Computed values

compound  symmetry  case  theory  remark  result
VSi2  P3212  Bi substituting for V, 1 in 9  HSE06 hybrid DFT  -  electronic DOS in a window of about ±0.4 eV centered on the Fermi energy 0.286 states/eV per atom
TaNb2WS8  Pmm2  Br substituting for S (next to 1 Nb and 2 Ta), 1 in 16  r2SCAN+D3(BJ)  -  energy of substitution -0.37 eV
beta-bismuth niobate  -  cerium substitutional on niobium (Ce_Nb) (site 2 of 2), site fraction 1/4  r2SCAN meta-GGA  -  net μ_spin per cell 0.999 μB; largest atomic spin magnetic moment 0.167 μB
TaSnSSe3  Pm, no. 6  -  r2SCAN+rVV10  -  electronic DOS in a window of about ±0.2 eV centered on the Fermi energy 0.394 states/eV per atom
MgNi2Te3  P6_322, no. 182  -  DFT (PBEsol)  -  aggregate shear-wave velocity VS 1.798 km/s; θD from the mean sound velocity 221.8 K
Cs5Nb2S4Cl9  Immm, no. 71  molybdenum substitutional on niobium (Mo_Nb), site fraction 1/4  r2SCAN+D3(BJ)-ATM  -  net μ_spin per cell 1 μB; largest atomic spin magnetic moment 0.739 μB
ordered InTe0.75S0.25  -  sheet  r2SCAN+D3(BJ)  doubtful  ionization potential 5.89 eV
Si4CSnGe2  Cm, no. 8  -  DFT-LDA  doubtful: it includes the strain energy of another functional's geometry  ΔEf 0.34 eV atom⁻¹
Fe3Co2Pt4Ni  Pmm2, no. 25  (110) face, 4.3 Å slab  DFT (PBEsol)  -  net magnetic moment μ 1.54 μ_B/atom
Cd2ZnWO6  P21/c  In substituting for Zn, 1 in 4  r2SCAN meta-GGA  -  lattice parameter a 5.406 Å; cell parameter along the b axis 5.517 Å; length of lattice vector c 9.508 Å; ⟨d⟩ from the doped site to its 6 NNs 2.146 Å; change in average atomic volume 1.732 %
RuTlF6  R-3m, no. 166  (11-20) face, 7.7 Å slab  DFT (PBEsol)  -  CBM depth below vacuum 6.77 eV
Pb3CdSnTe5  Cm, no. 8  (010) face, 6.7 Å slab  vdW-DF2  -  CBM depth below vacuum 4.61 eV
Ga2Al3N4P  R3m, no. 160  carbon substitutional on nitrogen (C_N) (site 3 of 4), site fraction 1/12  r2SCAN meta-GGA  -  electronic DOS in a window of about ±0.4 eV centered on the Fermi energy 0.041 states/eV per atom
AlB2N2P  P3m1, no. 156  silicon substitutional on nitrogen (Si_N) (site 2 of 4), 6.25% Si doping  MGGAC  -  electronic DOS in a window of about ±0.4 eV centered on the Fermi energy 0.077 states/eV per atom
CaAgGe2  -  (010) film, about 8 Å thick (on the ordered crystal's own axes)  DFT-LDA  -  workfunction 4.26 eV
BaCa2Mg  P4/mmm, no. 123  indium substitutional on magnesium (In_Mg), site fraction 1/8  r2SCAN meta-GGA  -  energy of substitution -1.11 eV